DFT results

With HSE06 hybrid DFT, we obtain for ZnAl₂SnO₆ [R3] (23% unlike-species pairs, R3 ordering) a formation enthalpy of -2.32 eV atom⁻¹.